Calculated properties

At the B2GP-PLYP-D3(BJ)//ωB97X-D3(BJ) level, the electron-induced heterolysis AlCl2(NH2) → AlCl2⁺ + NH2⁻ in the gas phase (remark: not checked against measurements) shows a thermochemical onset at 0 K of 11.70 eV.

At the r2SCAN+rVV10 level, GaN with 41.7% cation-site Sc doping in the layered-hexagonal (h-BN-type) phase, layers held planar (ε$_{xx}$ = ε$_{yy}$ = +3% referred to the wurtzite phase's (0001) plane, one SQS realization, Ga$_{28}$Sc$_{20}$N$_{48}$) (remark: not checked against measurements) shows an energy relative to the wz film of 117.2 meV per formula unit.

According to ωB97X-D3(BJ), the transition state of the gas-phase abstraction CuCl + SiCl3 → Cu + SiCl4 (doublet path) has a magnitude of the imaginary wavenumber of 87 cm^-1, a length of the extra copper-silicon bond connecting the two reaction partners of 2.36 angstrom, a Mayer bond order for the additional inter-reactant Cu-Si bond of 0.63, a Hirshfeld group charge Q of the atoms originating from the first reactant of 0.15 e and a net spin population (α − β) on the first reactant moiety of 0.63.

At the DFT (LDA) level, vacancy-compensated Ca-doped Pca2₁ Hf$_{0.5}$Zr$_{0.5}$O$_2$, Ca on 3.12% of cation sites and vacancies on 1.56% of O sites (uniform cation-plane-crossing switching path through Pbcm (oxygen crosses), (001) film, ε$_{biax}$ = -3%, one quasirandom Zr$_{16}$Hf$_{15}$CaO$_{63}$ cell) (remark: not checked against measurements) shows a polarisation switching barrier of 117.9 meV per formula unit, an end-point energy difference of the switching path (final minus initial) at fixed dopant arrangement of 0.8 meV per formula unit and a half the switched polarization along c of 66.0 μC/cm2.

At the DFT-PBEsol level, Si_Al substitutional defect at the coincidence-site interface of Al$_3$Sc(111) and TiN(111), the latter Ti-terminated (one solute atom per 0.87 nm², with TiN strained -3.4% and -3.4% to fit a 1:4 surface-cell match at 0° rotation) (remark: not checked against measurements; an idealized interface, with no sites tried inside the TiN) shows a solute binding energy at the most stable site relative to a substitutional site in bulk Al$_3$Sc, negative if bound of -0.35 eV.

According to scalar-relativistic LDA, an isolated system of one neutral beryllium atom and one neutral boron atom (lowest electronic state found, relative to the separated-atom limit) (remark: not checked against measurements) has an interatomic potential at 0.05 Å of 4341.5 eV, an interatomic potential at 0.07 Å of 2807.9 eV, an interatomic potential at 0.1 Å of 1719.8 eV, an interatomic potential at 0.125 Å of 1243.3 eV, an interatomic potential at 0.15 Å of 940.5 eV and an interatomic potential at 0.2 Å of 581.7 eV.

At the rev-vdW-DF2 level, the reaction AlF* + H* → Al* + HF* on Al-terminated γ-TiAl(110) (remark: this method missed its lab check; the saddle has no imaginary mode on a rigid slab) shows an activation energy E$_a$ (reference: reactants adsorbed separately) of 2.67 eV.

At the DFT-HSE06 level, interstitial B in CuAu-ordered GaAlAs2 [P-4m2] (an ordered alloy) shows a closest boron–gallium distance, charge state +1 of 1.96 angstrom and a closest boron–arsenic distance, charge state -1 of 1.95 angstrom.